With rev-vdW-DF2, we obtain for WHf₃S₆Se₂ (C2/m, No. 12) an E_f of -1.30 eV atom⁻¹.
With r²SCAN, we obtain for actinium(III) oxide (P3̄m1, No. 164) (-3% biaxial strain in the (0001) plane) a conduction-band effective mass of 0.33 m_0.
With HISS, we obtain for CoNi₄ intermetallic (I4/m, No. 87) a density of states N(E) averaged over approximately EF ± 0.2 eV of 0.252 states/eV per atom, a spin polarization near EF of -22.92 % and a maximum local spin moment of 2.224 μB.
With HSE, we obtain for Zr₃GeO₈ (I4̄2m, No. 121) (at 1.5 GPa) a computed minimum direct energy gap of 6.004 eV and a hole effective mass mh* harmonically averaged over directions of 1.895 m_0.
Calculations on Y₃Pd₂Al₇ intermetallic (R3̄m, No. 166) with HSE yield a computed band-gap energy of 0.00 eV.
With HSE, we obtain for Ni8CuAg (P4/m) a computed band-gap energy of 0.00 eV.
With GGA-PBEsol, we obtain for Ca₂TeSO₈ (P4̄m2, No. 115) a conduction-band effective mass of 2.46 m_0.
With GGA-PBEsol, we obtain for Co₂NiCu₃Sn₂ intermetallic (Pm, No. 6) a mean atomic volume of 13.0 Å³ per atom.
Calculations on Ga4Al3Sb2As5 (Imm2) with LDA yield a conduction-band effective mass of 0.04 m_0.
Calculations on indium tungsten oxide (In₆WO₁₂) (R3̄, No. 148) (+2.4% biaxial strain in the (10-10) plane, other dimensions held) with HSE yield a computed minimum direct energy gap of 3.412 eV and an avg. in-plane stress (+ = tension) of 8.646 GPa.
With r²SCAN, we obtain for Cd₂PbSSe₂ (Cm, No. 8) (on the lattice of HgCd2SSe2) a hole effective mass mh* harmonically averaged over directions of 0.899 m_0.
With LDA, we obtain for NbRb₂SeCl₅ (I4mm, No. 107) (remark: doubtful) a conduction-band effective mass of 1.84 m_0.
Calculations on In₄Ni₄Ru₃FeMn₄ (P4̄3m, No. 215) with GGA-PBEsol yield a net magnetic moment μ of 1.02 μB/atom.
Calculations on ordered GaP₀.₅Sb₀.₅ (Pmc2₁, No. 26) with HSE yield a mean atomic volume of 24.3 Å³ per atom.
With GGA-PBEsol, we obtain for Au₂Pt₇ intermetallic (P3̄1m, No. 162) an E_f of 0.04 eV atom⁻¹.
Calculations on Sc₅Co₄Pd intermetallic (P4/mmm, No. 123) (-3% biaxial strain in the (001) plane) with GGA-PBEsol (remark: doubtful) yield a total energy per atom referenced to zero strain of 19.82 meV/atom.